Calculated properties

r²SCAN with spin–orbit coupling predicts that C6H14N2O9 in C2/c has a SOC-induced valence-band spin splitting of 0.00 meV, a valence-band spin-splitting constant of 0.00 eV Å, a conduction-band spin splitting of 0.00 meV and a spin-splitting coefficient αCB of 0.00 eV Å.
r²SCAN with spin–orbit coupling gives Y2InNpO8 in Cmmm a SOC-induced valence-band spin splitting of 0.00 meV, a valence-band spin-splitting constant of 0.00 eV Å, a conduction-band spin splitting of 0.00 meV and a spin-splitting coefficient αCB of 0.00 eV Å.
r²SCAN with spin–orbit coupling predicts that monoclinic NaCa₂InCl₈ in P2/m has a SOC-induced valence-band spin splitting of 0.00 meV, a valence-band spin-splitting constant of 0.00 eV Å, a conduction-band spin splitting of 0.00 meV and a spin-splitting coefficient αCB of 0.00 eV Å.
r²SCAN with spin–orbit coupling predicts that monoclinic Ca₅SnBr₁₂ in C2/m has a SOC-induced valence-band spin splitting of 0.00 meV, a valence-band spin-splitting constant of 0.00 eV Å, a conduction-band spin splitting of 0.00 meV and a spin-splitting coefficient αCB of 0.00 eV Å.
r²SCAN with spin–orbit coupling gives cubic Ca₆PtO₈ in Fm-3m a SOC-induced valence-band spin splitting of 0.00 meV, a valence-band spin-splitting constant of 0.00 eV Å, a conduction-band spin splitting of 0.00 meV and a spin-splitting coefficient αCB of 0.00 eV Å.
r²SCAN with spin–orbit coupling predicts that RbAuCl2 in P63/mmc has a SOC-induced valence-band spin splitting of 0.00 meV, a valence-band spin-splitting constant of 0.00 eV Å, a conduction-band spin splitting of 0.00 meV and a spin-splitting coefficient αCB of 0.00 eV Å.
r²SCAN with spin–orbit coupling gives monoclinic Cs₂TiI₄Cl₂ in C2/m a SOC-induced valence-band spin splitting of 0.00 meV, a valence-band spin-splitting constant of 0.00 eV Å, a conduction-band spin splitting of 0.00 meV and a spin-splitting coefficient αCB of 0.00 eV Å.
r²SCAN with spin–orbit coupling predicts that monoclinic Cs₂Rb₂PuO₆ in C2/m has a SOC-induced valence-band spin splitting of 0.00 meV, a valence-band spin-splitting constant of 0.00 eV Å, a conduction-band spin splitting of 0.00 meV and a spin-splitting coefficient αCB of 0.00 eV Å.
r²SCAN with spin–orbit coupling predicts that orthorhombic CsK₂LiBr₄ in Cmcm has a SOC-induced valence-band spin splitting of 0.00 meV, a valence-band spin-splitting constant of 0.00 eV Å, a conduction-band spin splitting of 0.00 meV and a spin-splitting coefficient αCB of 0.00 eV Å.
r²SCAN with spin–orbit coupling predicts that Tl2HgZnCl6 in C2/m has a SOC-induced valence-band spin splitting of 0.00 meV, a valence-band spin-splitting constant of 0.00 eV Å, a conduction-band spin splitting of 0.00 meV and a spin-splitting coefficient αCB of 0.00 eV Å.
r²SCAN with spin–orbit coupling predicts that cubic Fr₂RbInI₆ in Fm-3m has a SOC-induced valence-band spin splitting of 0.00 meV, a valence-band spin-splitting constant of 0.00 eV Å, a conduction-band spin splitting of 0.00 meV and a spin-splitting coefficient αCB of 0.00 eV Å.
r²SCAN with spin–orbit coupling gives orthorhombic KNaMnH₉ in Pnma a SOC-induced valence-band spin splitting of 0.00 meV, a valence-band spin-splitting constant of 0.00 eV Å, a conduction-band spin splitting of 0.00 meV and a spin-splitting coefficient αCB of 0.00 eV Å.
r²SCAN with spin–orbit coupling gives C8H8O6Zn in C2/c a SOC-induced valence-band spin splitting of 0.00 meV, a valence-band spin-splitting constant of 0.00 eV Å, a conduction-band spin splitting of 0.00 meV and a spin-splitting coefficient αCB of 0.00 eV Å.
r²SCAN with spin–orbit coupling predicts that monoclinic Mg₁₀TiSnO₈(BO₃)₄ in C2/m has a SOC-induced valence-band spin splitting of 0.00 meV, a valence-band spin-splitting constant of 0.00 eV Å, a conduction-band spin splitting of 0.00 meV and a spin-splitting coefficient αCB of 0.00 eV Å.
r²SCAN with spin–orbit coupling gives monoclinic CsRbNaBP₂ in C2/m a SOC-induced valence-band spin splitting of 0.00 meV, a valence-band spin-splitting constant of 0.00 eV Å, a conduction-band spin splitting of 0.00 meV and a spin-splitting coefficient αCB of 0.00 eV Å.
r²SCAN with spin–orbit coupling predicts that cubic HfIrCuSn in F-43m has a SOC-induced valence-band spin splitting of 52 meV and a conduction-band spin splitting of 0.00 meV.
r²SCAN with spin–orbit coupling predicts that triclinic C₈H₆BrIN₂O₃ in P-1 has a SOC-induced valence-band spin splitting of 0.00 meV, a valence-band spin-splitting constant of 0.00 eV Å, a conduction-band spin splitting of 0.00 meV and a spin-splitting coefficient αCB of 0.00 eV Å.
r²SCAN with spin–orbit coupling gives C16H8N6 in P21/c a SOC-induced valence-band spin splitting of 0.00 meV, a valence-band spin-splitting constant of 0.00 eV Å, a conduction-band spin splitting of 0.00 meV and a spin-splitting coefficient αCB of 0.00 eV Å.
r²SCAN with spin–orbit coupling predicts that monoclinic ZrSn₂Br₈ in C2/m has a SOC-induced valence-band spin splitting of 0.00 meV, a valence-band spin-splitting constant of 0.00 eV Å, a conduction-band spin splitting of 0.00 meV and a spin-splitting coefficient αCB of 0.00 eV Å.
r²SCAN with spin–orbit coupling predicts that monoclinic PbO₂ (plumbic oxide) in C2/m has a SOC-induced valence-band spin splitting of 0.00 meV, a valence-band spin-splitting constant of 0.00 eV Å, a conduction-band spin splitting of 0.00 meV and a spin-splitting coefficient αCB of 0.00 eV Å.
r²SCAN with spin–orbit coupling predicts that C7H5Br2NO in P212121 has a SOC-induced valence-band spin splitting of 4 meV, a valence-band spin-splitting constant of 0.05 eV Å and a conduction-band spin splitting of 0.00 meV.
r²SCAN with spin–orbit coupling predicts that triclinic PtTeBr₂ in P-1 has a SOC-induced valence-band spin splitting of 0.00 meV, a valence-band spin-splitting constant of 0.00 eV Å, a conduction-band spin splitting of 0.00 meV and a spin-splitting coefficient αCB of 0.00 eV Å.
r²SCAN with spin–orbit coupling gives monoclinic NaSbSe₂ in C2/c a SOC-induced valence-band spin splitting of 0.00 meV, a valence-band spin-splitting constant of 0.00 eV Å, a conduction-band spin splitting of 0.00 meV and a spin-splitting coefficient αCB of 0.00 eV Å.
r²SCAN with spin–orbit coupling gives monoclinic Cs₂Sc₂ZrTe₆ in C2/m a SOC-induced valence-band spin splitting of 0.00 meV, a valence-band spin-splitting constant of 0.00 eV Å, a conduction-band spin splitting of 0.00 meV and a spin-splitting coefficient αCB of 0.00 eV Å.